Calculated properties

Within r2SCAN meta-GGA, PN2H (space group P212121) is found to have a density of 2.57 g/cm³, a decomposition energy (negative if stable) of -52 meV per atom and a cohesive energy (E$_{coh}$) of 4.30 eV/atom. Within r2SCAN meta-GGA, NbMoAs2S4 (space group P21/c) is found to have a formation enthalpy of -0.8 eV/atom. cadmium metatantalate (CdTa$_2$O$_6$) (space group P4$_2$/mnm) was studied in r2SCAN meta-GGA, where its shear modulus G equals 79 GPa and its modulus of elasticity equals 209 GPa. HgMo$_3$Te$_3$ (space group P6$_3$/m) was studied in BEEF-vdW, where its density equals 6.03 g/cm³. Within r2SCAN meta-GGA, Ni$_8$Pt$_8$B (space group I4/mmm) is found to have a density of 15.45 g/cm³, a decomposition energy (negative if stable) of 47 meV per atom, a cohesive energy (E$_{coh}$) of 5.34 eV/atom and a DOS(E$_F$) of 0.93 per eV per atom. Within r2SCAN meta-GGA, the (10$\bar{1}$) surface of Ba$_5$O(O$_2$)$_4$ (space group C2/m) is found to have a γ$_{surf}$ of 0.5 J/m2. Li5Ni2Co3O10 (space group P-1) was studied in r2SCAN meta-GGA (remark: the magnetic order is undecided), where its magnetic moment per atom equals 0.0 μB/atom. LuCoGeO$_5$ (space group Pbam) was studied in r2SCAN meta-GGA, where its bulk modulus equals 206 GPa. Within r2SCANh, NaBiNiWO6 (space group Pc) is found to have a magnetic moment per atom of 0.0 μB/atom. The (001) surface of Sc$_3$Si$_2$S (space group Pmmn) was studied in r2SCAN meta-GGA, where its γ$_{surf}$ equals 0.6 J/m2. MgSc2Se4 (space group P6122) was studied in r2SCAN meta-GGA, where its shear modulus G equals 33 GPa and its modulus of elasticity equals 85 GPa. Within r2SCAN+U, copper chromate (CuCrO$_4$) (space group Cmcm) is found to have a bulk modulus of 82 GPa. Within GGA-PBEsol, LuHfN$_2$ (space group R$\bar{3}$m) is found to have a V/N of 12 Å^3/atom. K$_3$TlTiO$_2$F$_4$ (space group I4mm) was studied in r2SCAN+rVV10, where its formation enthalpy equals -2.9 eV/atom. Within r2SCAN meta-GGA, the (11-23) surface of Ti3N (space group R-3c) is found to have an E$_{vac}$ − E$_F$ of 4.0 eV. Within r2SCAN+rVV10, Pb2WO5 (space group Cc) is found to have a magnetic moment per atom of 0.0 μB/atom. Hg2Al2S5 (space group C2) was studied in the study of doping limits (r2SCAN, against HSE06's band edges), where its upper limit of the Fermi level under n-type doping, measured down from the CBM equals 0.35 eV. Within r2SCAN+U, Ni$_6$Al$_2$O$_9$ (space group P$\bar{3}$1m) is found to have a density of 5.84 g/cm³ and a decomposition energy (negative if stable) of 63 meV per atom. Cs$_2$BeSiTe$_2$Se$_2$ (space group C2) was studied in r2SCAN meta-GGA, where its formation enthalpy equals -0.9 eV/atom. Within r2SCAN meta-GGA, GeSb$_2$O$_7$ (space group C2/c) is found to have a V/N of 11 Å^3/atom. TmCoGa$_5$ (space group P4/mmm) was studied in r2SCAN meta-GGA, where its shear modulus G equals 62 GPa and its modulus of elasticity equals 153 GPa. KLiBaCaH$_6$ (space group F$\bar{4}$3m) was studied in r2SCAN meta-GGA, where its electronic part of the relative permittivity at the r²SCAN level equals 3.64. Mg$_2$Hf$_3$O$_8$ (space group P4$_3$32) was studied in r2SCAN meta-GGA, where its formation enthalpy equals -3.5 eV/atom. Within r2SCAN+rVV10, the (111) surface of ZrTaRu$_2$ (space group Fm$\bar{3}$m) is found to have an E$_{vac}$ − E$_F$ of 3.2 eV.